First-principles data

SrCo(AsO4)(OH) [P2_12_12_1] was studied in r2SCAN+U, where its magnetic moment equals 0.00 μB/atom.
PbSiO4 [I4_1/amd] was studied in DFT (r2SCAN), where its magnetic moment equals 0.00 μB/atom.
Within DFT (r2SCAN), Zn3Se3·8H2O [P2_1] is found to have a magnetic moment of 0.00 μB/atom.
Within hybrid DFT (HSE06), NaLu2HF6 [P1] is found to have a magnetic moment of 0.00 μB/atom.
Within DFT (r2SCAN), KFe2Te2 [Cmmm] (remark: the magnetic order is undecided) is found to have a magnetic moment of 0.00 μB/atom.
Cs2OsO4 [P6_3/mcm] was studied in DFT (r2SCAN), where its magnetic moment equals 0.00 μB/atom.
Within DFT (r2SCAN), GeSi4 [I41/a] is found to have a magnetic moment of 0.00 μB/atom.
Within PBE+D3, Gd2CBr2 [P-3m1] (remark: the magnetic order is undecided) is found to have a magnetic moment of 2.80 μB/atom.